First-principles data

[DFT-PBEsol] Ca3PClIBr in No. 47: hole mass (harmonic mean over directions) = 0.343 m_e, shear modulus (Hill average) = 24.53 GPa, Young's modulus (Hill average) = 60.73 GPa, highest zone-centre vibration of the computed cell = 265.3 cm⁻¹, Poisson's ratio (Hill average) = 0.238, longitudinal speed of sound in a polycrystal = 4.687 km/s
[r²SCAN+rVV10] H3CdSI3 in No. 1 (remark: doubtful): hole mass (harmonic mean over directions) = 0.983 m_e
[GLLB-SC] WMoS2Te2 in Pm: hole mass (harmonic mean over directions) = 1.250 m_e
[TM] Ba4Sr2N3H3 in No. 12 (remark: doubtful): hole mass (harmonic mean over directions) = 1.419 m_e
[rVV10] MnS2O6F2 in P-3 (remark: doubtful): hole mass (harmonic mean over directions) = 6.568 m_e
[MS-B86bl] Si4PN3 in No. 12 (remark: doubtful: the gap is so narrow that the bands may be inverted): hole mass (harmonic mean over directions) = 0.320 m_e
[r²SCAN+D3(BJ)] Mg2Al2Se3Te2 in P-3m1 (remark: doubtful: two programs disagree under rVV10): hole mass (harmonic mean over directions) = 0.703 m_e
[DFT (LDA)] CdGa2HfO6 in No. 164 (remark: doubtful): hole mass (harmonic mean over directions) = 1.668 m_e
[WC] Au2AsPO8 in No. 81: hole mass (harmonic mean over directions) = 3.032 m_e
[r²SCAN-L] CsRbInBiI6 in No. 216: hole mass (harmonic mean over directions) = 0.063 m_e
[r²SCAN+D3(BJ)] K4InBr4Cl in No. 87: hole mass (harmonic mean over directions) = 1.224 m_e
[DFT-r2SCAN] RbKMgSnTe4 in No. 23: hole mass (harmonic mean over directions) = 0.702 m_e, shear modulus (Hill average) = 11.09 GPa, Young's modulus (Hill average) = 27.63 GPa, energy of mixing from K2MgSnTe4 and Rb2MgSnTe4 in the I-42m structure = 2.120 meV/atom, Poisson's ratio (Hill average) = 0.245, longitudinal speed of sound in a polycrystal = 2.709 km/s